According to rev-vdW-DF2, Al3B5N8 [Imm2] (at p = 3 GPa) (remark: doubtful) has a hole mass (harmonic mean over directions) of 1.176 m_e.